First-principles data

| Crystal | Case | Theory | Remark | Result |
|---|---|---|---|---|
| gaseous InF2 | name: indium difluoride | B2GP-PLYP-D3(BJ)//ωB97X-D3(BJ) | not checked against measurements | vertical ionization energy 10.13 eV; adiabatic ionization energy 9.05 eV; vertical electron affinity 2.78 eV; adiabatic electron affinity 3.21 eV; anion vertical detachment energy 3.56 eV |
| gaseous YI | name: yttrium monoiodide | CCSD(T)//ωB97X-D3(BJ) | not checked against measurements | vertical ionization energy 6.49 eV; adiabatic ionization energy 6.52 eV; adiabatic electron affinity 0.82 eV |
| gaseous ClNO | name: nitrosyl chloride | r2SCAN-D4//ωB97X-D3(BJ) | not checked against measurements | vertical ionization energy 11.31 eV; adiabatic ionization energy (the cation is in loosely held pieces) 10.82 eV; vertical electron affinity 1.14 eV; adiabatic electron affinity (the anion is in loosely held pieces) 2.02 eV; anion vertical detachment energy (the anion is in loosely held pieces) 3.13 eV |
| gaseous ZrCl4 | name: zirconium tetrachloride | ωB97M-V//ωB97X-D3(BJ) | - | vertical ionization energy 11.99 eV |
| gaseous AlH2(nPr) | name: dihydrido(propyl)aluminium | PBE0-D3(BJ)//ωB97X-D3(BJ) | - | vertical ionization energy 9.52 eV; adiabatic ionization energy 8.56 eV |
| gaseous IrH(PF3)2 | name: hydridobis(trifluorophosphine)iridium | ωB97M-V//ωB97X-D3(BJ) | not checked against measurements | vertical ionization energy 8.88 eV; adiabatic ionization energy 7.85 eV; vertical electron affinity 1.40 eV; adiabatic electron affinity 2.10 eV; anion vertical detachment energy 2.67 eV |
| gaseous MoH5 | name: molybdenum pentahydride | ωB97M-V//ωB97X-D3(BJ) | not checked against measurements | vertical ionization energy 8.97 eV; adiabatic ionization energy (the cation is rearranged) 7.37 eV; vertical electron affinity 0.88 eV; adiabatic electron affinity 1.60 eV; anion vertical detachment energy 2.58 eV |
| gaseous Mo(CO)5(CNMe) | name: pentacarbonyl(methyl isocyanide)molybdenum | B2GP-PLYP-D3(BJ)//ωB97X-D3(BJ) | - | vertical ionization energy 7.87 eV |
| gaseous Si(NiPr2) | name: (diisopropylamido)silicon | PBE0-D3(BJ)//ωB97X-D3(BJ) | not checked against measurements | vertical ionization energy 6.31 eV; adiabatic ionization energy 5.88 eV |
| gaseous PFBr2 | name: dibromofluorophosphine | CCSD(T)//ωB97X-D3(BJ) | - | vertical ionization energy 10.32 eV |
| gaseous BH(OMe)2 | name: dimethoxyborane | ωB97M-V//ωB97X-D3(BJ) | not checked against measurements | vertical ionization energy 10.69 eV; adiabatic ionization energy 10.23 eV |
| gaseous BCl2(dmae) | name: dichloro(2-dimethylaminoethoxy)borane | B2GP-PLYP-D3(BJ)//ωB97X-D3(BJ) | not checked against measurements | vertical ionization energy 9.94 eV; adiabatic ionization energy 9.26 eV |
| gaseous CrO2F | name: fluorodioxochromium | PBE0-D3(BJ)//ωB97X-D3(BJ) | not checked against measurements; the double hybrid and the other functionals disagree | vertical ionization energy 11.50 eV; adiabatic ionization energy 11.14 eV; vertical electron affinity 2.76 eV; adiabatic electron affinity 3.22 eV |
| gaseous PdMe | name: methylpalladium | ωB97M-V//ωB97X-D3(BJ) | not checked against measurements | vertical ionization energy 7.93 eV; adiabatic ionization energy 7.83 eV; vertical electron affinity 0.89 eV; adiabatic electron affinity 0.92 eV; anion vertical detachment energy 0.89 eV |
| gaseous SnHBr | name: bromohydridotin | PBE0-D3(BJ)//ωB97X-D3(BJ) | not checked against measurements | vertical ionization energy 9.01 eV; adiabatic ionization energy 8.84 eV; vertical electron affinity 1.36 eV; adiabatic electron affinity 1.52 eV; anion vertical detachment energy 1.58 eV |
| gaseous ICl3 | name: iodine trichloride | ωB97M-V//ωB97X-D3(BJ) | not checked against measurements | vertical ionization energy 10.45 eV; adiabatic ionization energy (the cation is rearranged) 9.43 eV; vertical electron affinity 2.49 eV; adiabatic electron affinity 3.74 eV; anion vertical detachment energy 4.66 eV |